DFT results

HSE06 hybrid DFT gives substitutional B on the Al site adjacent to substitutional B on the Al site in 2H-AlN (charge +1, spin 1/2, about C1 symmetry, nucleus: N with 4 Al at 1.87 to 1.90 Å, 2.92 Å from the atom with the most spin) a nitrogen-14 hyperfine interaction tensor eigenvalue closest to zero of 0.41 MHz, an intermediate-magnitude principal value of the ¹⁴N hyperfine tensor of 0.41 MHz, a ¹⁴N HFC tensor principal value of greatest magnitude of 5.13 MHz and a core-polarization correction to the ¹⁴N Fermi-contact hyperfine coupling of -1.39 MHz.

HSE06 hybrid DFT gives Ge on Ga's site next to interstitial N in wurtzite GaN [P63mc] (charge +1, spin 1/2, about C1 symmetry, nucleus: N with 4 Ga at 1.93 to 1.96 Å, 2.82 Å from the atom with the most spin) a nitrogen-14 hyperfine interaction tensor eigenvalue closest to zero of 6.18 MHz, an intermediate-magnitude principal value of the ¹⁴N hyperfine tensor of 6.23 MHz, a ¹⁴N HFC tensor principal value of greatest magnitude of 12.1 MHz and a core-polarization correction to the ¹⁴N Fermi-contact hyperfine coupling of -1.80 MHz.

HSE06 hybrid DFT gives Si on B's site next to a vacancy of B in BN [F-43m] (charge -1, spin 1/2, about Cs symmetry, nucleus: N with 3 B at 1.47 to 1.48 Å, 2.8 Å from the atom with the most spin, mean of 2 alike) a nitrogen-14 hyperfine interaction tensor eigenvalue closest to zero of 3.05 MHz, an intermediate-magnitude principal value of the ¹⁴N hyperfine tensor of 3.06 MHz, a ¹⁴N HFC tensor principal value of greatest magnitude of 9.86 MHz and a core-polarization correction to the ¹⁴N Fermi-contact hyperfine coupling of -2.00 MHz.